DFT results

DFT-PBEsol predicts that orthorhombic GdCoNi4 [Cmmm, no. 65] has a formation energy of -0.25 eV per atom.
PET-MAD-S 1.6 (machine-learned potential) gives orthorhombic TaNbAsP [Imm2, no. 44] a volume of 16.7 Å³ per atom.
HSEsol gives W2Mo2Se7Te [Pm] a calculated band gap of 1.21 eV.
DFT-PBE predicts that Bi substituting for Pb in rock-salt PbSe [Fm-3m] (6.25% Bi) has a lattice constant a of 6.209 Å, a mean distance from the doped site to its 6 nearest neighbours of 3.036 Å and a change in volume per atom of -0.239 %.
DFT (LDA) predicts that the (11-20) surface of CdZnO2 [R3m] (10.0 Å film) has an electron affinity of 5.32 eV.
DFT (LDA) gives a substitutional silicon impurity at the gallium site (Si_Ga) in trigonal In3GaSe3S [P3m1, no. 156] (1 in 4) (remark: doubtful) a net spin moment of the cell of 0.000 μB and a largest spin moment on one atom of 0.000 μB.
PET-OMAD-S+D3(BJ) (machine-learned potential) predicts that a freestanding sheet of 2H-SnS2 [P-3m1, no. 164] (1 layer) has a cleavage energy of 0.49 J/m².
DFT-PBEsol gives ZrSnSe4 [P2/m] a density of states within about 0.2 eV of the Fermi level of 0.263 states/eV per atom.